Simulation summary

compound	space group	case	theory	remark	result
CaTiO3–CaZrO3 perovskite superlattice with (111) orientation	-	sublayers of 3 and 1 cation planes, respectively, stress-free P21/c structure	HSE06 on r2SCAN+rVV10 geometries	not checked against measurements	calculated VBM–CBM gap 4.2 eV
Ti2AlN	P63/mmc	Re diffusing by the vacancy mechanism, Al-site substitutional–vacancy pair, vacancy also on the Al site	DFT-r2SCAN	-	Q_Bader(Re), lowest-energy state -2.86 e; magnetic moment of the rhenium atom in the minimum-energy configuration 0.01 μ_B; defect-induced volume change upon relaxation, lowest-energy state -2.4 Å3; nearest rhenium-titanium separation in the lowest-energy state 2.79 Å; nearest rhenium-aluminum separation in the lowest-energy state 2.90 Å
HfO2/SiO2 on Si0.75Ge0.25(001) pseudomorphically strained to Si	-	O atom (bonded to 2 Si at 1.67 Å with an angle of 158°; 1.3 Å from the defect's centre; 0.4 Å into the Si0.75Ge0.25 from the Si0.75Ge0.25/SiO2 interface at the channel's upper face) at a Si vacancy (charge -1; spin moment 1 μB; 1.7 Å into the Si0.75Ge0.25 from the Si0.75Ge0.25/SiO2 interface at the channel's upper face) in a stack	PBEsol ΔSCF on HSE06 geometries	atoms' shifts narrowly missed their lab check; one small model of the interface; the alloy is an ordered stand-in; the mean of any spin-split line; atoms move off their sites	O 1s chemical shift relative to the same atom in the absence of the defect -0.41 eV
La2O3 in the amorphous state	-	reaction La-O + HBr → La-Br + H-O of one molecule with one La-O bond, minimum encountered when sampling such bonds	rev-vdW-DF2 on r2SCAN+rVV10 geometries	the same calculation in r2SCAN+rVV10 missed its lab check on reaction energies; a learned potential made the glass; the search is unsure in glasses with a metal; the attacked bond doesn't fully break	reaction energy ΔE referenced to the isolated molecule and the bare glass, negative if favorable -2.51 eV
monoclinic HfO2	P21/c	N on O's site next to Sn on Hf's site, charge +2, spin 1/2, on the O site with 3 Hf at a mean 2.08 Å, about C1 symmetry, nucleus: Hf with 7 O at 2.05 to 2.26 Å, 3.06 Å from the atom with the most spin	DFT-HSE06	-	Voronoi spin population of the atom 0.005 electrons; l = 1 component of the spin population in the atom's PAW sphere 0.001 electrons; d-projected spin magnetization within the atom's PAW sphere 0.004 electrons
the aqueous cleavage of the Si-C bond of Si(OH)3-CH2F (a cluster model of a low-k film, as made or after a plasma) by water	-	3 further explicit waters, in pure water, associative path	ωB97M-V/C-PCM//B3LYP-D4	this method missed its lab check; in ωB97M-V/SMD it lies below a neighboring minimum, so is no barrier from that side	free energy of activation from the separated reactants to the first transition state at 25 °C (Si–O bond formation with 2 hydrogen transfers) 92.0 kJ mol⁻¹
adsorbate-free W (110) facet	-	surface W atom (bonded to 10 W, and to C and O of the adsorbate; 0.1 Å above the adsorbate-free surface's top heavy atom; one of 4 alike) beside the adsorbed product of the step Ru(dmbd)(CO)3 → Ru(dmbd)(CO)2* + CO* (dmbd = 2,3-dimethylbutadiene), surface coverage 0.88 nm⁻²	r2SCAN ΔSCF on r2SCAN+rVV10 geometries	its lab check passed, but had no case like this; the product may have lower forms	W 4f7/2 binding energy (referenced to the Fermi level, calibrated to one measured line) 31.38 eV; ΔBE(W 4f7/2) vs. the substrate peak -0.01 eV; initial-state term of ΔE_B(W 4f7/2) relative to the substrate line 0.17 eV; W 4f7/2 XPS shift due to final-state effects, measured from the substrate's own peak -0.18 eV
bare bixbyite In2O3(111)	-	surface In atom (bonded to 5 O, and to F of the adsorbate; 0.9 Å below the adsorbate-free surface's top heavy atom; one of 2 alike) beside reacted SiF4 (split into F3Si (on O) and F (on In)), coverage 0.56 per nm²	r2SCAN on r2SCAN+rVV10 geometries	other products may be lower	ground-state QTAIM charge of In 1.97 e; Q_Bader of In (final state, incl. core-hole charge) 2.41 e; initial-state ΔBE(In 3d5/2) range across like atoms (max − min) 0.26 eV